Simulation summary

- the (11-24)[1-100] symmetric tilt grain boundary in hcp Os: LAK + Landauer transport (remark: the same calculation in r2SCAN missed its lab check) AR 1.30 fΩ m², average electron reflection coefficient 65.3 %, specific Landauer conductance (per unit area) 0.5005 ×10¹⁵ S/m²
- bcc Mo(110) / 3 atomic planes of Ta-terminated rock-salt TaN(111) / fcc Cu(111) junction, stacking sequence from the bottom, 10:9:12 surface-cell match, coherency strain at most 3.8%, relative azimuthal rotation of close-packed rows between neighbours 0° then 29°: LAK + Landauer transport (remark: the same calculation in r2SCAN missed its lab check on sharp joins of pure metals; an idealized interface) AR 2.26 fΩ m², mean electron reflectance for upward incidence from the lower Mo 71.4 %, mean reflection coefficient for electrons arriving from the top Cu layer 71.5 %, specific Landauer conductance (per unit area) 0.3158 ×10¹⁵ S/m²
- bcc Mo(110) / D022 Al3Ti(112) junction, bottom-up, matched 12:3 in-plane cells, ≤ 0.8% lattice strain, aligned close-packed directions: PBEsol + Landauer transport (remark: the same calculation in r2SCAN missed its lab check on sharp joins of pure metals; an idealized interface) AR 1.70 fΩ m², mean electron reflectance for upward incidence from the lower Mo 73.3 %, average reflection probability of electrons arriving from the overlying Al3Ti 36.9 %, specific Landauer conductance (per unit area) 0.3247 ×10¹⁵ S/m²
- (110)_bcc//(111)_fcc Mo/Ir interphase boundary, mean of 3 small samples, listed from the bottom up, matched at 14:15 surface cells, strained by up to 1.1%, each crystal's close-packed rows turned from the last one's by 11°, with about 50% of the atoms exchanged at random between the two interfacial planes: r²SCAN + Landauer transport (remark: this method missed its lab check on sharp joins of pure metals; the mixing is imposed, and needn't be stable) AR 1.08 fΩ m²